Al2Cu2SeS3 (C2) by r2SCAN -> effective hole mass along a direction tilted 28° from the normal to the a–b plane 0.64 m0, hole effective mass along b 1.6 m0, hole band mass in a direction inclined at 28° to [100] 2.8 m0
V5BiO10 (C2/m) by r²SCAN+U -> hole mass 6° off the bc-plane normal 3.4 m0, hole mass 6° off the c-axis 8.1 m0, hole effective mass along b 12 m0
Rb5Fr2O2Br3 (I4/mmm) by r²SCAN+rVV10 -> hole effective mass in the ab plane 1.1 m0
Rb2Fe2O(AsO4)2 (Pnma) by r²SCAN+U -> hole effective mass along b 0.98 m0, hole effective mass along a 17 m0
AlRb3F6 (C2/m) by r2SCAN -> hole band mass in a direction inclined at 5° to [100] 20 m0, effective hole mass along a direction tilted 5° from the normal to the a–b plane 23 m0, hole effective mass along b 38 m0
CaSrI4 (P2/m) by r²SCAN+rVV10 -> hole mass 2° off the bc-plane normal 0.48 m0, hole effective mass along b 1.8 m0, hole mass 2° off the c-axis 1.9 m0
NbCs2Cl5F (I4mm) by r²SCAN+rVV10 -> hole effective mass in the ab plane 37 m0, hole eff. mass (c direction) 30 m0
Mo5FeMg4Sr10O30 (P-1) by r²SCAN+U -> [110] hole mass 5.7 m0
InNaK2Cl6 (P2_1/c) by r²SCAN+rVV10 -> hole mass 2° off the c-axis 6.4 m0, hole effective mass along b 16 m0, hole mass 2° off the bc-plane normal 17 m0
Mg2GeSiN4 (Pmn2_1) by r2SCAN -> hole effective mass along a 0.62 m0, hole eff. mass (c direction) 4.3 m0
Na2NiV2O4F6·2H2O (P2_1/c) by r²SCAN+U -> hole effective mass along b 1.9 m0, hole effective mass along a 8.6 m0
NaCd2F5 (Cmcm) by r2SCAN -> hole eff. mass (c direction) 1.6 m0, hole effective mass along a 7.3 m0, hole effective mass along b 21 m0
SnHoCsCl6 (P312) by r²SCAN+rVV10 -> hole effective mass in the ab plane 7.0 m0, hole eff. mass (c direction) 33 m0
C17H13N3O2S (P-1) by r²SCAN+rVV10 -> hole effective mass along a 3.8 m0
CsZn4BO11P2 (P2_1/m) by r2SCAN -> hole band mass in a direction inclined at 2° to [100] 4.3 m0, hole effective mass along b 11 m0, effective hole mass along a direction tilted 2° from the normal to the a–b plane 20 m0
ZnLuRbO3 (Cmcm) by r2SCAN -> hole effective mass along b 4.6 m0, hole effective mass along a 5.0 m0, hole eff. mass (c direction) 7.0 m0